DFT results

We ran DFT-r2SCAN on Pd₈SbTe₂ (C2/m) and found that its smallest interatomic separation is 2.618 Å.